Simulation summary

ZrS2O6 (Pa-3) / DFT-PBE / formation energy -1.88 eV per atom
PbCd2SSe2 (Imm2) / DFT-PBEsol (remark: doubtful: it includes the strain energy of another functional's geometry) / formation energy -0.45 eV per atom
Sc2CaSnO6 (R3) / DFT-PBE / formation energy -2.86 eV per atom
monoclinic HfO2 (P21/c) / SevenNet-l3i5+D3(BJ) (machine-learned potential) / formation energy -3.63 eV per atom [observed: formation enthalpy -1113 kJ/mol (monoclinic, 298 K)]
ScGe2SbSe5 (P3m1) / rVV10 / formation energy -0.64 eV per atom
ordered CsPbCl1.5I1.5 (P-4m2) / PBE+D3(BJ) / formation energy -1.44 eV per atom
RbTa2O5 (Cmmm) / WC (remark: doubtful: it includes the strain energy of another functional's geometry) / formation energy -2.76 eV per atom
W2NbAl9 (P-1) / SCAN (remark: doubtful: it includes the strain energy of another functional's geometry) / formation energy -0.26 eV per atom
SnZrSe4 (P-3m1) / rev-vdW-DF2 / formation energy -0.85 eV per atom
AgPb2 (P6/mmm) / DFT-PBEsol / formation energy 0.27 eV per atom
PrFe2GaSn (I4mm) / DFT (LDA) / formation energy -0.24 eV per atom
PtNi3Ge2Si2 (P4mm) / DFT-r2SCAN (remark: doubtful: it includes the strain energy of another functional's geometry) / formation energy -0.30 eV per atom